Computed values

According to PBEsol, Pb on Ga's site in zinc-blende GaAs (F-43m) (charge +1) (remark: from a small supercell, whose images affect the defect strongly) has an on-site force constant of Pb (in any direction) of 9.8 eV/Å².